Computed values

According to HSE06@PBE, the (101̄0) face of CdS (cadmium sulfide) in P6₃/mmc (film 9.9 angstroms in thickness) has a calculated VBM–CBM gap of 1.4 eV. Measurements on bulk CdS (phase not stated) find a band gap of 2.4 eV (bulk macrocrystals). According to LDA, an isolated sheet of ordered InTe₀.₅Se₀.₅ in P3m1 (3L) (remark: doubtful) has a VBM depth below vacuum of 5.5 eV. According to LDA, an isolated sheet of α-germanium selenide (3L) (remark: doubtful) has a hole effective mass (harmonic mean over directions) of 0.236 mₑ. According to PBE, B20 MnSi in P213 has an enthalpy of formation of -0.5 eV atom⁻¹. In experiments on it, the formation enthalpy is -60 kJ/mol. At the WC level, a (110) film of NiFe (about 10 Å thick, with Al for the outermost Fe) shows an electron work function of 4.5 eV. According to PBE, Lu substituting for Ca in CaSrF4 in R-3m (1 in 4) (remark: doubtful) has a total spin magnetic moment of the cell of 0.000 Bohr magnetons and a largest single-site spin moment (m_max) of 0.000 Bohr magnetons. At the WC level, the (001) face of ZnSiO₃ (zinc metasilicate) in C2/m (film 11.0 angstroms in thickness) shows a VBM depth below vacuum of 7.7 eV. At the HSE06@PBE level, ordered Ge₀.₅Si₀.₅O₂ (001) in P2₁/c (film 4.7 angstroms in thickness) shows an electron affinity (EA) of 3.3 eV. At the PBE level, the (11-20) surface of InAlPAs in R3m (4.1 Å film) shows an electron affinity (EA) of 3.6 eV. According to PBEsol, neutral interstitial B in Co₃NiSi₈ in Cmmm (periodic cell with 24 atoms) has an electronic density of states near the Fermi level (within about 0.4 eV) of 0.205 states/eV per atom. At the PBEsol level, the (001) surface of IrPtSi2 in P21/m (6.0 Å film) shows a surface energy γ of 2.0 J/m². At the PBE level, a Ga dopant on an Al site (next to 3 Ag, 6 Al and 3 Cu) in AgCu₂Al₂ in R3m (1 out of 14) shows an electronic density of states near the Fermi level (within about 0.4 eV) of 0.319 states/eV per atom.